Calculated properties

| crystal | symmetry | case | theory | remark | result |
|---|---|---|---|---|---|
| TaMoSi | - | thin (010)-oriented layer, thickness ≈ 12 Å, indexed as {100} in the underlying tetragonal cell | hybrid DFT (HSE06) | - | calculated band gap 0.0 eV |
| AgTlVF6 | F-43m, No. 216 | neutral vacant vanadium site, calculated in a cell of 36 atoms | DFT (r2SCAN) | - | mean outward shift of the defect site's first shell of neighbours 0.318 Å; largest shift of a host atom 0.783 Å |
| NbFe2Pd | P4/mmm | neutral Nb-on-Pd antisite, 32-atom cell | DFT (r2SCAN) | - | density of states within about 0.4 eV of the Fermi level 0.676 states/eV per atom; spin polarisation near the Fermi level -57.80 %; net spin moment of the cell 26.1 μB; largest spin moment on one atom 2.430 μB |
| La4Ag2O | I4/mmm | neutral La vacancy (next to 1 Ag and 1 O), 35-atom cell, from the pure elements | DFT-PBEsol | - | formation energy 1.9 eV |
| YCuOSe (100) | P4/nmm, No. 129 | slab thickness = 5.8 Å | DFT (r2SCAN) | - | electron affinity 2.7 eV |
| ZrIn3 (100) | I4/mmm, No. 139 | slab thickness = 10.6 Å | DFT (r2SCAN) | - | work function 4.2 eV |
| Ge4Se5O3 | P1, No. 1 | - | MACE-MPA-0 (machine-learned potential) | doubtful: the cell and its end members may not have kept one structure | energy of mixing from GeO2 and GeSe2 in the P41212 structure 79.09 meV/atom |
| MgCo | Fd-3m, No. 227 | neutral vacant cobalt site (site 2 of 2), calculated in a cell of 24 atoms | DFT (r2SCAN) | - | mean outward shift of the defect site's first shell of neighbours 0.009 Å; largest shift of a host atom 0.095 Å |